Relaxed structures from a DFT study of these cases:
- the Σ3 (11-1)/(-1-15)[1-10] asymmetric tilt grain boundary in fcc Cu; pulled along its normal at 0 K with the lateral lattice held, 39-site bicrystal 2.5 Å across at its narrowest with boundaries 14 Å apart
- a perfect crystal of fcc Cu; in its smallest cell

They can include metastable forms, forms that only their symmetry keeps from distorting, and reference structures, such as a clean host or a free molecule. Many lattices were held, and may come from another functional. Learned potentials proposed many of the starting structures, and made any amorphous part.

A periodic cell (39 Cu atoms), relaxed in RPBE with the lattice held, which leaves a tensile stress of 13.9 GPa along z:
39
Lattice="2.6022 0 0 1.3011 6.7607 0 0 2.2149 32.2717" pbc="T T T"
Cu 2.584 1.745 0.954
Cu 1.284 4.009 1.223
Cu 2.586 6.297 1.357
Cu 1.29 2.603 3.512
Cu 2.591 0.374 3.553
Cu 2.591 4.84 3.552
Cu 1.299 1.207 5.824
Cu 1.297 5.696 5.786
Cu 2.601 3.471 5.964
Cu 2.601 1.966 8.134
Cu 1.3 4.334 8.54
Cu 2.601 6.668 9.327
Cu 1.3 2.359 10.488
Cu 2.601 4.677 11.025
Cu 1.299 7.041 11.694
Cu 2.601 2.728 12.901
Cu 1.3 5.056 13.459
Cu 2.601 7.423 14.096
Cu 1.299 3.078 15.334
Cu 2.603 5.449 15.832
Cu 1.297 7.758 16.649
Cu 2.594 3.554 17.683
Cu 2.592 6.122 18.445
Cu 1.292 1.836 19.238
Cu 1.292 4.355 20.012
Cu 1.291 6.861 20.825
Cu 2.592 2.614 21.608
Cu 2.589 5.119 22.41
Cu 2.59 7.629 23.197
Cu 1.288 3.376 23.987
Cu 1.289 5.882 24.785
Cu 1.288 8.393 25.57
Cu 2.588 4.136 26.382
Cu 2.59 6.65 27.147
Cu 1.285 2.398 27.965
Cu 1.289 4.911 28.736
Cu 1.286 7.443 29.513
Cu 1.287 3.082 30.743
Cu 2.59 5.471 31.047

A periodic cell (1 Cu atom), relaxed in r2SCAN with the lattice held, which leaves a tensile stress of 0.9 GPa along z:
1
Lattice="-2.5334 0 0 1.2667 2.194 0 1.2667 -0.7313 -2.0685" pbc="T T T"
Cu 0 0 0

A periodic cell (1 Cu atom), relaxed in r2SCAN with the lattice held, which leaves a tensile stress of 8.0 GPa along z:
1
Lattice="-2.5334 0 0 1.2667 2.194 0 1.2667 -0.7313 -2.1306" pbc="T T T"
Cu 0 0 0

A periodic cell (1 Cu atom), relaxed in r2SCAN with the lattice held, which leaves a tensile stress of 13.6 GPa along z:
1
Lattice="-2.5334 0 0 1.2667 2.194 0 1.2667 -0.7313 -2.1926" pbc="T T T"
Cu 0 0 0

A periodic cell (1 Cu atom), relaxed in r2SCAN with the lattice held, which leaves a tensile stress of 18.0 GPa along z:
1
Lattice="-2.5334 0 0 1.2667 2.194 0 1.2667 -0.7313 -2.2547" pbc="T T T"
Cu 0 0 0

A periodic cell (1 Cu atom), relaxed in r2SCAN with the lattice held, which leaves a tensile stress of 21.3 GPa along z:
1
Lattice="-2.5334 0 0 1.2667 2.194 0 1.2667 -0.7313 -2.3168" pbc="T T T"
Cu 0 0 0

A periodic cell (1 Cu atom), relaxed in r2SCAN with the lattice held, which leaves a tensile stress of 23.5 GPa along z:
1
Lattice="-2.5334 0 0 1.2667 2.194 0 1.2667 -0.7313 -2.3788" pbc="T T T"
Cu 0 0 0

A periodic cell (1 Cu atom), relaxed in r2SCAN with the lattice held, which leaves a tensile stress of 24.9 GPa along z:
1
Lattice="-2.5334 0 0 1.2667 2.194 0 1.2667 -0.7313 -2.4409" pbc="T T T"
Cu 0 0 0

A periodic cell (1 Cu atom), relaxed in r2SCAN with the lattice held, which leaves a tensile stress of 25.3 GPa along z:
1
Lattice="-2.5334 0 0 1.2667 2.194 0 1.2667 -0.7313 -2.565" pbc="T T T"
Cu 0 0 0

A periodic cell (1 Cu atom), relaxed in r2SCAN with the lattice held, which leaves a tensile stress of 24.4 GPa along z:
1
Lattice="-2.5334 0 0 1.2667 2.194 0 1.2667 -0.7313 -2.627" pbc="T T T"
Cu 0 0 0

A periodic cell (1 Cu atom), relaxed in r2SCAN with the lattice held, which leaves a tensile stress of 23.1 GPa along z:
1
Lattice="-2.5334 0 0 1.2667 2.194 0 1.2667 -0.7313 -2.6891" pbc="T T T"
Cu 0 0 0

A periodic cell (1 Cu atom), relaxed in r2SCAN with the lattice held, which leaves a tensile stress of 25.5 GPa along z:
1
Lattice="-2.5334 0 0 1.2667 2.194 0 1.2667 -0.7313 -2.5184" pbc="T T T"
Cu 0 0 0

A periodic cell (1 Cu atom), relaxed in PBEsol with the lattice held, which leaves a tensile stress of 0.9 GPa along z:
1
Lattice="-2.5238 0 0 1.2619 2.1857 0 1.2619 -0.7286 -2.0607" pbc="T T T"
Cu 0 0 0

A periodic cell (1 Cu atom), relaxed in PBEsol with the lattice held, which leaves a tensile stress of 8.2 GPa along z:
1
Lattice="-2.5238 0 0 1.2619 2.1857 0 1.2619 -0.7286 -2.1225" pbc="T T T"
Cu 0 0 0

A periodic cell (1 Cu atom), relaxed in PBEsol with the lattice held, which leaves a tensile stress of 14.0 GPa along z:
1
Lattice="-2.5238 0 0 1.2619 2.1857 0 1.2619 -0.7286 -2.1843" pbc="T T T"
Cu 0 0 0

A periodic cell (1 Cu atom), relaxed in PBEsol with the lattice held, which leaves a tensile stress of 18.5 GPa along z:
1
Lattice="-2.5238 0 0 1.2619 2.1857 0 1.2619 -0.7286 -2.2462" pbc="T T T"
Cu 0 0 0

A periodic cell (1 Cu atom), relaxed in PBEsol with the lattice held, which leaves a tensile stress of 21.9 GPa along z:
1
Lattice="-2.5238 0 0 1.2619 2.1857 0 1.2619 -0.7286 -2.308" pbc="T T T"
Cu 0 0 0

A periodic cell (1 Cu atom), relaxed in PBEsol with the lattice held, which leaves a tensile stress of 24.3 GPa along z:
1
Lattice="-2.5238 0 0 1.2619 2.1857 0 1.2619 -0.7286 -2.3698" pbc="T T T"
Cu 0 0 0

A periodic cell (1 Cu atom), relaxed in PBEsol with the lattice held, which leaves a tensile stress of 25.8 GPa along z:
1
Lattice="-2.5238 0 0 1.2619 2.1857 0 1.2619 -0.7286 -2.4316" pbc="T T T"
Cu 0 0 0

A periodic cell (1 Cu atom), relaxed in PBEsol with the lattice held, which leaves a tensile stress of 26.5 GPa along z:
1
Lattice="-2.5238 0 0 1.2619 2.1857 0 1.2619 -0.7286 -2.4934" pbc="T T T"
Cu 0 0 0

A periodic cell (1 Cu atom), relaxed in PBEsol with the lattice held, which leaves a tensile stress of 26.6 GPa along z:
1
Lattice="-2.5238 0 0 1.2619 2.1857 0 1.2619 -0.7286 -2.5553" pbc="T T T"
Cu 0 0 0

A periodic cell (1 Cu atom), relaxed in PBEsol with the lattice held, which leaves a tensile stress of 25.9 GPa along z:
1
Lattice="-2.5238 0 0 1.2619 2.1857 0 1.2619 -0.7286 -2.6171" pbc="T T T"
Cu 0 0 0

A periodic cell (1 Cu atom), relaxed in PBEsol with the lattice held, which leaves a tensile stress of 24.9 GPa along z:
1
Lattice="-2.5238 0 0 1.2619 2.1857 0 1.2619 -0.7286 -2.6789" pbc="T T T"
Cu 0 0 0

A periodic cell (1 Cu atom), relaxed in PBEsol with the lattice held, which leaves a tensile stress of 23.4 GPa along z:
1
Lattice="-2.5238 0 0 1.2619 2.1857 0 1.2619 -0.7286 -2.7407" pbc="T T T"
Cu 0 0 0

A periodic cell (1 Cu atom), relaxed in PBEsol with the lattice held, which leaves a tensile stress of 26.3 GPa along z:
1
Lattice="-2.5238 0 0 1.2619 2.1857 0 1.2619 -0.7286 -2.5862" pbc="T T T"
Cu 0 0 0

A periodic cell (1 Cu atom), relaxed in PBEsol with the lattice held, which leaves a tensile stress of 26.5 GPa along z:
1
Lattice="-2.5238 0 0 1.2619 2.1857 0 1.2619 -0.7286 -2.5707" pbc="T T T"
Cu 0 0 0

A periodic cell (1 Cu atom), relaxed in RPBE with the lattice held, which leaves a tensile stress of 0.8 GPa along z:
1
Lattice="-2.6022 0 0 1.3011 2.2536 0 1.3011 -0.7512 -2.1247" pbc="T T T"
Cu 0 0 0

A periodic cell (1 Cu atom), relaxed in RPBE with the lattice held, which leaves a tensile stress of 6.1 GPa along z:
1
Lattice="-2.6022 0 0 1.3011 2.2536 0 1.3011 -0.7512 -2.1884" pbc="T T T"
Cu 0 0 0

A periodic cell (1 Cu atom), relaxed in RPBE with the lattice held, which leaves a tensile stress of 10.4 GPa along z:
1
Lattice="-2.6022 0 0 1.3011 2.2536 0 1.3011 -0.7512 -2.2522" pbc="T T T"
Cu 0 0 0

A periodic cell (1 Cu atom), relaxed in RPBE with the lattice held, which leaves a tensile stress of 13.8 GPa along z:
1
Lattice="-2.6022 0 0 1.3011 2.2536 0 1.3011 -0.7512 -2.3159" pbc="T T T"
Cu 0 0 0

A periodic cell (1 Cu atom), relaxed in RPBE with the lattice held, which leaves a tensile stress of 16.3 GPa along z:
1
Lattice="-2.6022 0 0 1.3011 2.2536 0 1.3011 -0.7512 -2.3796" pbc="T T T"
Cu 0 0 0

A periodic cell (1 Cu atom), relaxed in RPBE with the lattice held, which leaves a tensile stress of 18.0 GPa along z:
1
Lattice="-2.6022 0 0 1.3011 2.2536 0 1.3011 -0.7512 -2.4434" pbc="T T T"
Cu 0 0 0

A periodic cell (1 Cu atom), relaxed in RPBE with the lattice held, which leaves a tensile stress of 19.1 GPa along z:
1
Lattice="-2.6022 0 0 1.3011 2.2536 0 1.3011 -0.7512 -2.5071" pbc="T T T"
Cu 0 0 0

A periodic cell (1 Cu atom), relaxed in RPBE with the lattice held, which leaves a tensile stress of 19.3 GPa along z:
1
Lattice="-2.6022 0 0 1.3011 2.2536 0 1.3011 -0.7512 -2.6346" pbc="T T T"
Cu 0 0 0

A periodic cell (1 Cu atom), relaxed in RPBE with the lattice held, which leaves a tensile stress of 18.7 GPa along z:
1
Lattice="-2.6022 0 0 1.3011 2.2536 0 1.3011 -0.7512 -2.6984" pbc="T T T"
Cu 0 0 0

A periodic cell (1 Cu atom), relaxed in RPBE with the lattice held, which leaves a tensile stress of 17.6 GPa along z:
1
Lattice="-2.6022 0 0 1.3011 2.2536 0 1.3011 -0.7512 -2.7621" pbc="T T T"
Cu 0 0 0

A periodic cell (1 Cu atom), relaxed in RPBE with the lattice held, which leaves a tensile stress of 19.5 GPa along z:
1
Lattice="-2.6022 0 0 1.3011 2.2536 0 1.3011 -0.7512 -2.5868" pbc="T T T"
Cu 0 0 0

A periodic cell (1 Cu atom), relaxed in r2SCAN with the lattice held, which leaves a tensile stress of 0.9 GPa along z:
1
Lattice="-2.5334 0 0 0 -2.4378 -0.6895 1.2667 -1.7065 1.379" pbc="T T T"
Cu 0 0 0

A periodic cell (1 Cu atom), relaxed in r2SCAN with the lattice held, which leaves a tensile stress of 6.4 GPa along z:
1
Lattice="-2.5334 0 0 0 -2.4378 -0.7102 1.2667 -1.7065 1.4204" pbc="T T T"
Cu 0 0 0

A periodic cell (1 Cu atom), relaxed in r2SCAN with the lattice held, which leaves a tensile stress of 11.1 GPa along z:
1
Lattice="-2.5334 0 0 0 -2.4378 -0.7309 1.2667 -1.7065 1.4618" pbc="T T T"
Cu 0 0 0

A periodic cell (1 Cu atom), relaxed in r2SCAN with the lattice held, which leaves a tensile stress of 15.0 GPa along z:
1
Lattice="-2.5334 0 0 0 -2.4378 -0.7516 1.2667 -1.7065 1.5031" pbc="T T T"
Cu 0 0 0

A periodic cell (1 Cu atom), relaxed in r2SCAN with the lattice held, which leaves a tensile stress of 18.0 GPa along z:
1
Lattice="-2.5334 0 0 0 -2.4378 -0.7723 1.2667 -1.7065 1.5445" pbc="T T T"
Cu 0 0 0

A periodic cell (1 Cu atom), relaxed in r2SCAN with the lattice held, which leaves a tensile stress of 20.5 GPa along z:
1
Lattice="-2.5334 0 0 0 -2.4378 -0.7929 1.2667 -1.7065 1.5859" pbc="T T T"
Cu 0 0 0

A periodic cell (1 Cu atom), relaxed in r2SCAN with the lattice held, which leaves a tensile stress of 22.4 GPa along z:
1
Lattice="-2.5334 0 0 0 -2.4378 -0.8136 1.2667 -1.7065 1.6272" pbc="T T T"
Cu 0 0 0

A periodic cell (1 Cu atom), relaxed in r2SCAN with the lattice held, which leaves a tensile stress of 23.7 GPa along z:
1
Lattice="-2.5334 0 0 0 -2.4378 -0.8343 1.2667 -1.7065 1.6686" pbc="T T T"
Cu 0 0 0

A periodic cell (1 Cu atom), relaxed in r2SCAN with the lattice held, which leaves a tensile stress of 24.5 GPa along z:
1
Lattice="-2.5334 0 0 0 -2.4378 -0.855 1.2667 -1.7065 1.71" pbc="T T T"
Cu 0 0 0

A periodic cell (1 Cu atom), relaxed in r2SCAN with the lattice held, which leaves a tensile stress of 25.0 GPa along z:
1
Lattice="-2.5334 0 0 0 -2.4378 -0.8757 1.2667 -1.7065 1.7514" pbc="T T T"
Cu 0 0 0

A periodic cell (1 Cu atom), relaxed in r2SCAN with the lattice held, which leaves a tensile stress of 25.2 GPa along z:
1
Lattice="-2.5334 0 0 0 -2.4378 -0.8964 1.2667 -1.7065 1.7927" pbc="T T T"
Cu 0 0 0

A periodic cell (1 Cu atom), relaxed in r2SCAN with the lattice held, which leaves a tensile stress of 25.1 GPa along z:
1
Lattice="-2.5334 0 0 0 -2.4378 -0.9377 1.2667 -1.7065 1.8755" pbc="T T T"
Cu 0 0 0

A periodic cell (1 Cu atom), relaxed in r2SCAN with the lattice held, which leaves a tensile stress of 24.9 GPa along z:
1
Lattice="-2.5334 0 0 0 -2.4378 -0.9584 1.2667 -1.7065 1.9168" pbc="T T T"
Cu 0 0 0

A periodic cell (1 Cu atom), relaxed in r2SCAN with the lattice held, which leaves a tensile stress of 24.5 GPa along z:
1
Lattice="-2.5334 0 0 0 -2.4378 -0.9791 1.2667 -1.7065 1.9582" pbc="T T T"
Cu 0 0 0

A periodic cell (1 Cu atom), relaxed in r2SCAN with the lattice held, which leaves a tensile stress of 25.2 GPa along z:
1
Lattice="-2.5334 0 0 0 -2.4378 -0.9222 1.2667 -1.7065 1.8444" pbc="T T T"
Cu 0 0 0

A periodic cell (1 Cu atom), relaxed in PBEsol with the lattice held, which leaves a tensile stress of 0.8 GPa along z:
1
Lattice="-2.5238 0 0 0 -2.4285 -0.6869 1.2619 -1.7 1.3738" pbc="T T T"
Cu 0 0 0

A periodic cell (1 Cu atom), relaxed in PBEsol with the lattice held, which leaves a tensile stress of 6.6 GPa along z:
1
Lattice="-2.5238 0 0 0 -2.4285 -0.7075 1.2619 -1.7 1.415" pbc="T T T"
Cu 0 0 0

A periodic cell (1 Cu atom), relaxed in PBEsol with the lattice held, which leaves a tensile stress of 11.4 GPa along z:
1
Lattice="-2.5238 0 0 0 -2.4285 -0.7281 1.2619 -1.7 1.4562" pbc="T T T"
Cu 0 0 0

A periodic cell (1 Cu atom), relaxed in PBEsol with the lattice held, which leaves a tensile stress of 15.4 GPa along z:
1
Lattice="-2.5238 0 0 0 -2.4285 -0.7487 1.2619 -1.7 1.4974" pbc="T T T"
Cu 0 0 0

A periodic cell (1 Cu atom), relaxed in PBEsol with the lattice held, which leaves a tensile stress of 18.6 GPa along z:
1
Lattice="-2.5238 0 0 0 -2.4285 -0.7693 1.2619 -1.7 1.5386" pbc="T T T"
Cu 0 0 0

A periodic cell (1 Cu atom), relaxed in PBEsol with the lattice held, which leaves a tensile stress of 21.2 GPa along z:
1
Lattice="-2.5238 0 0 0 -2.4285 -0.7899 1.2619 -1.7 1.5799" pbc="T T T"
Cu 0 0 0

A periodic cell (1 Cu atom), relaxed in PBEsol with the lattice held, which leaves a tensile stress of 23.1 GPa along z:
1
Lattice="-2.5238 0 0 0 -2.4285 -0.8105 1.2619 -1.7 1.6211" pbc="T T T"
Cu 0 0 0

A periodic cell (1 Cu atom), relaxed in PBEsol with the lattice held, which leaves a tensile stress of 24.4 GPa along z:
1
Lattice="-2.5238 0 0 0 -2.4285 -0.8311 1.2619 -1.7 1.6623" pbc="T T T"
Cu 0 0 0

A periodic cell (1 Cu atom), relaxed in PBEsol with the lattice held, which leaves a tensile stress of 25.3 GPa along z:
1
Lattice="-2.5238 0 0 0 -2.4285 -0.8518 1.2619 -1.7 1.7035" pbc="T T T"
Cu 0 0 0

A periodic cell (1 Cu atom), relaxed in PBEsol with the lattice held, which leaves a tensile stress of 25.9 GPa along z:
1
Lattice="-2.5238 0 0 0 -2.4285 -0.8724 1.2619 -1.7 1.7447" pbc="T T T"
Cu 0 0 0

A periodic cell (1 Cu atom), relaxed in PBEsol with the lattice held, which leaves a tensile stress of 26.1 GPa along z:
1
Lattice="-2.5238 0 0 0 -2.4285 -0.893 1.2619 -1.7 1.7859" pbc="T T T"
Cu 0 0 0

A periodic cell (1 Cu atom), relaxed in PBEsol with the lattice held, which leaves a tensile stress of 26.2 GPa along z:
1
Lattice="-2.5238 0 0 0 -2.4285 -0.9136 1.2619 -1.7 1.8271" pbc="T T T"
Cu 0 0 0

A periodic cell (1 Cu atom), relaxed in PBEsol with the lattice held, which leaves a tensile stress of 26.0 GPa along z:
1
Lattice="-2.5238 0 0 0 -2.4285 -0.9548 1.2619 -1.7 1.9096" pbc="T T T"
Cu 0 0 0

A periodic cell (1 Cu atom), relaxed in PBEsol with the lattice held, which leaves a tensile stress of 25.6 GPa along z:
1
Lattice="-2.5238 0 0 0 -2.4285 -0.9754 1.2619 -1.7 1.9508" pbc="T T T"
Cu 0 0 0

A periodic cell (1 Cu atom), relaxed in PBEsol with the lattice held, which leaves a tensile stress of 26.2 GPa along z:
1
Lattice="-2.5238 0 0 0 -2.4285 -0.929 1.2619 -1.7 1.8581" pbc="T T T"
Cu 0 0 0

A periodic cell (1 Cu atom), relaxed in RPBE with the lattice held, which leaves a tensile stress of 0.8 GPa along z:
1
Lattice="-2.6022 0 0 0 -2.504 -0.7082 1.3011 -1.7528 1.4165" pbc="T T T"
Cu 0 0 0

A periodic cell (1 Cu atom), relaxed in RPBE with the lattice held, which leaves a tensile stress of 5.0 GPa along z:
1
Lattice="-2.6022 0 0 0 -2.504 -0.7295 1.3011 -1.7528 1.459" pbc="T T T"
Cu 0 0 0

A periodic cell (1 Cu atom), relaxed in RPBE with the lattice held, which leaves a tensile stress of 8.6 GPa along z:
1
Lattice="-2.6022 0 0 0 -2.504 -0.7507 1.3011 -1.7528 1.5014" pbc="T T T"
Cu 0 0 0

A periodic cell (1 Cu atom), relaxed in RPBE with the lattice held, which leaves a tensile stress of 11.6 GPa along z:
1
Lattice="-2.6022 0 0 0 -2.504 -0.772 1.3011 -1.7528 1.5439" pbc="T T T"
Cu 0 0 0

A periodic cell (1 Cu atom), relaxed in RPBE with the lattice held, which leaves a tensile stress of 13.9 GPa along z:
1
Lattice="-2.6022 0 0 0 -2.504 -0.7932 1.3011 -1.7528 1.5864" pbc="T T T"
Cu 0 0 0

A periodic cell (1 Cu atom), relaxed in RPBE with the lattice held, which leaves a tensile stress of 15.8 GPa along z:
1
Lattice="-2.6022 0 0 0 -2.504 -0.8145 1.3011 -1.7528 1.6289" pbc="T T T"
Cu 0 0 0

A periodic cell (1 Cu atom), relaxed in RPBE with the lattice held, which leaves a tensile stress of 17.2 GPa along z:
1
Lattice="-2.6022 0 0 0 -2.504 -0.8357 1.3011 -1.7528 1.6714" pbc="T T T"
Cu 0 0 0

A periodic cell (1 Cu atom), relaxed in RPBE with the lattice held, which leaves a tensile stress of 18.2 GPa along z:
1
Lattice="-2.6022 0 0 0 -2.504 -0.857 1.3011 -1.7528 1.7139" pbc="T T T"
Cu 0 0 0

A periodic cell (1 Cu atom), relaxed in RPBE with the lattice held, which leaves a tensile stress of 18.8 GPa along z:
1
Lattice="-2.6022 0 0 0 -2.504 -0.8782 1.3011 -1.7528 1.7564" pbc="T T T"
Cu 0 0 0

A periodic cell (1 Cu atom), relaxed in RPBE with the lattice held, which leaves a tensile stress of 19.1 GPa along z:
1
Lattice="-2.6022 0 0 0 -2.504 -0.8995 1.3011 -1.7528 1.7989" pbc="T T T"
Cu 0 0 0

A periodic cell (1 Cu atom), relaxed in RPBE with the lattice held, which leaves a tensile stress of 19.3 GPa along z:
1
Lattice="-2.6022 0 0 0 -2.504 -0.9207 1.3011 -1.7528 1.8414" pbc="T T T"
Cu 0 0 0

A periodic cell (1 Cu atom), relaxed in RPBE with the lattice held, which leaves a tensile stress of 19.2 GPa along z:
1
Lattice="-2.6022 0 0 0 -2.504 -0.9632 1.3011 -1.7528 1.9264" pbc="T T T"
Cu 0 0 0

A periodic cell (1 Cu atom), relaxed in RPBE with the lattice held, which leaves a tensile stress of 19.0 GPa along z:
1
Lattice="-2.6022 0 0 0 -2.504 -0.9844 1.3011 -1.7528 1.9689" pbc="T T T"
Cu 0 0 0

A periodic cell (1 Cu atom), relaxed in RPBE with the lattice held, which leaves a tensile stress of 18.7 GPa along z:
1
Lattice="-2.6022 0 0 0 -2.504 -1.0057 1.3011 -1.7528 2.0114" pbc="T T T"
Cu 0 0 0

A periodic cell (1 Cu atom), relaxed in RPBE with the lattice held, which leaves a tensile stress of 19.3 GPa along z:
1
Lattice="-2.6022 0 0 0 -2.504 -0.9473 1.3011 -1.7528 1.8945" pbc="T T T"
Cu 0 0 0
